DFT results

crystal  symmetry  system  method  result
Ag3 Hg2 Sc1  P4/mmm  -  r2SCAN  cell volume per atom 19.3 A^3/atom
Sc8RuPd5Cu2  P4/nmm  -  r2SCAN  modulus of rigidity (G) 44 GPa; elastic modulus 117 GPa
Cu2 Hf1 P2  P3̄m1  -  r2SCAN  cell volume per atom 15.2 A^3/atom
Cd3 F18 Y4  I4̄3m  -  PBEsol  modulus of rigidity (G) 33 GPa; elastic modulus 88 GPa
C2 Hf1 Zr1(100) surface  Fd3̄m  -  r2SCAN  vacuum work function 4.07 eV
LiCrF6  R-3  (1-23) surface  r2SCAN+U+rVV10  surface energy per unit area 0.29 J/m2
Ag2 Ca3 Ga9  Immm  -  r2SCAN  cell volume per atom 19.2 A^3/atom
Al2TeSe2  Cc  -  HSE06  computed minimum direct band gap 1.95 eV; computed Eg (with SOC) 1.85 eV